freestanding HfO2 membrane with (101) faces and 6 cation layers, derived from the tetragonal P42/nmc polymorph, indexed on a 3.6 × 3.6 × 5.2 Å cell, with 2 H2O taken up on each face, doped with 2 La for Hf and 1 O vacancy per 45 Å² cell, dopants in the outermost cation layer at the face with the lower vacuum level before doping | r2SCAN+rVV10 (remark: not checked against measurements; includes the doped film's leaving its phase; includes a lasting rearrangement of the host) | ⟨ECoN⟩ of La: 6.95 | ⟨d_bond⟩ of La: 2.476 Å | average atoms-in-molecules (AIM) charge on lanthanum: 2.19 e | d_min(La–La): 3.48 Å | d_min(La–V_O): 3.91 Å | avg. bond-vector change (far from dopants): 0.20 Å